Task: estimate the DFT (PBEsol) result for Co3 Ni1 (Pm-3m) (using the MoCo3 cell parameters).
Answer: DOS near E_F (about ±0.2 eV) 1.151 states/eV per atom, average Fermi velocity 3.031 10⁵ m/s, spin polarization ratio near the Fermi energy -73.63 % and largest single-site spin moment (m_max) 1.699 μB

Q: What does SCAN+rVV10 give for chromium monocarbide (Cmcm) (using the CrB cell parameters)?
A: The DOS near E_F (about ±0.2 eV) is 0.695 states/eV per atom and the average Fermi velocity is 3.257 10⁵ m/s.

Task: estimate the r2SCAN meta-GGA result for Mo5 W1 (C2/m) (using the Mn5W cell parameters).
Answer: DOS near E_F (about ±0.2 eV) 0.565 states/eV per atom

Q: What does LDA (VWN) give for Mg1 Nb1 Ni2 (P4/mmm)?
A: The DOS near E_F (about ±0.2 eV) is 0.721 states/eV per atom and the average Fermi velocity is 3.244 10⁵ m/s.